Compound	Symmetry	System	Method	Result
Rb3YI6	R-3	-	DFT-PBEsol	lowest zone-center optical phonon frequency (negative if imaginary) 29.47 cm^-1; average ε∞ 3.187; zero-frequency electronic refractive index (directional average) 1.785; linear birefringence (e-ray index minus o-ray index) 0.037
HfCu₂Zn	No. 123	-	DFT-HSE06	lowest zone-center optical phonon frequency (negative if imaginary) 69.11 cm^-1
HfZr₂Au	No. 123	-	BEEF-vdW	lowest zone-center optical phonon frequency (negative if imaginary) 71.35 cm^-1
NaLiSrBr4	Cm	-	PET-OMAD-S (machine-learned potential)	lowest zone-center optical phonon frequency (negative if imaginary) 26.72 cm^-1
Sr₂CdBi₂	No. 36	-	DFT-PBEsol	lowest zone-center optical phonon frequency (negative if imaginary) 38.63 cm^-1
infinite-layer CaCuO₂	-	-1.5% uniaxial deformation along [110]	DFT-r2SCAN	lowest zone-center optical phonon frequency (negative if imaginary) 139.2 cm^-1
TaNi₆In	No. 187	-	PET-OMat-S (machine-learned potential)	lowest zone-center optical phonon frequency (negative if imaginary) 89.76 cm^-1
SrAgO₂	No. 123	+1.6% uniaxial deformation along [001]	DFT-r2SCAN	lowest zone-center optical phonon frequency (negative if imaginary) 97.28 cm^-1
In2Ga2S3Se	R3m	+2% biaxial strain in the (0001) plane, other dimensions held	r2SCAN+D3(BJ)	lowest zone-center optical phonon frequency (negative if imaginary) 19.18 cm^-1
B₅N₂P₂As	No. 119	-1% uniaxial deformation along [001]	DFT-r2SCAN	lowest zone-center optical phonon frequency (negative if imaginary) 169.2 cm^-1
Ti₂AgPdGa₂	No. 187	under 12 GPa	DFT-PBEsol	lowest zone-center optical phonon frequency (negative if imaginary) 81.64 cm^-1
TiPdAl	P63/mmc	+2% biaxial strain in the (0001) plane	DFT-PBEsol	lowest zone-center optical phonon frequency (negative if imaginary) -35.52 cm^-1